Calculated properties

Q: What does r2SCAN+rVV10 give for the (001) facet of ThSb₂ [P4/nmm]?
A: The workfunction is 5.00 eV.

Q: What does PBE give for the (211) facet of Sc₂Ru [I4/mcm]?
A: The workfunction is 3.50 eV.

Task: estimate the r2SCAN+rVV10 result for the (110) facet of CaPt₃O₄ [Pm-3n].
Answer: workfunction 4.46 eV

Q: What does r²SCAN give for the (110) surface of Hf2TcOs [Fm-3m]?
A: The workfunction is 4.40 eV.